First-principles data

Q: What does r²SCAN give for CaRh₂Sn (Fm-3m, No. 225)?
A: The 450 nm reflectance is 52 %, the 550 nm reflectance is 47 %, the 633 nm reflectance is 40 % and the 650 nm reflectance is 41 %.

Q: What does r²SCAN give for Sr₂PtSi₃ (Fmmm, No. 69)?
A: The shear modulus is 49.4 GPa, the Young modulus is 121 GPa, the Poisson's ratio is 0.23, the ρ_calc is 5.45 g/cm³, the bulk modulus of elasticity is 70.9 GPa and the universal anisotropic index is 0.52.

Task: estimate the r²SCAN result for FrPbSn (P4/nmm).
Answer: mean Bader atomic volume of francium 49.5 Å^3, mean Bader atomic volume of lead 34.6 Å^3 and mean Bader atomic volume of tin 45.0 Å^3

Task: estimate the r²SCAN result for La₃ZrIn₁₂ (P4/mmm, No. 123).
Answer: formation enthalpy -0.52 eV/atom

Task: estimate the r²SCAN result for CaMg₂Pt₂ (I4/mmm, No. 139) (remark: metallic, and in good metals electrons carry most of the heat).
Answer: electronic thermal conductivity from the Wiedemann–Franz law at 300 K 90 W/(m K), ratio of bulk to shear moduli (K/G) 2.97, longitudinal speed of sound 3.88 km/s, transverse speed of sound 1.87 km/s, mean acoustic wave velocity 2.10 km/s, Debye temperature 229 K and lower limit of lattice thermal conductivity 0.57 W/(m K)

Task: estimate the r2SCAN+rVV10 shifted to the HSE06 gap result for C₁₂H₁₁ClN₄O₂Pd (C2/m, No. 12).
Answer: refractive index extrapolated to infinite wavelength 2.00, high-frequency dielectric constant 4.01, refractive index n (λ = 589 nm) 2.17, static electronic birefringence 0.554, Δn at 589 nm 0.531 and direct absorption onset at α = 1 μm⁻¹ 2.39 eV

Task: estimate the HSE06 result for LaUO₄ (R-3m, No. 166).
Answer: max abs(m) in U atomic spheres 0.87 μ_B

Q: What does r2SCAN+rVV10 give for C₁₂H₁₂Br₄O₂ (C2/c, No. 15)?
A: The number of 2p electrons per carbon atom in filled states is 2.7, the centre of gravity of the occupied C 2p states with respect to the top of the valence band is -5.21 eV, the number of 1s electrons per hydrogen atom in filled states is 0.7, the centre of gravity of the occupied H 1s states with respect to the top of the valence band is -5.55 eV, the number of 2p electrons per oxygen atom in filled states is 4.3 and the centre of gravity of the occupied O 2p states with respect to the top of the valence band is -3.62 eV.